Calculated properties

With ωB97M-V//ωB97X-D3(BJ), we obtain for gaseous La(iPrCp)2 (name: bis(isopropylcyclopentadienyl)lanthanum) a La 5d share of the orbital emptied by vertical ionization of 60 %, a La 6s share of the orbital emptied by vertical ionization of 26 %, a C 2p share of the orbital emptied by vertical ionization of 8 %, a share of the orbital emptied by vertical ionization that lies outside the free atoms' occupied shells of 6 % and a root-mean-square radius of the orbital emptied by vertical ionization of 2.2 Å.